Computed values

InAlN2 in R-3m, at 2.5 GPa by BLYP+D3(BJ) → theoretical smallest direct gap 2.325 eV [experiment: Al0.5In0.5N (alloy, wurtzite, P63mc): optical gap 2.56 eV (film, sputtered on sapphire, degenerate n-type 10^20-10^21 cm-3, Burstein-Moss shifted)]
monoclinic Sn2Pd2Ba in C2/m by PBEsol → formation energy -0.74 eV/atom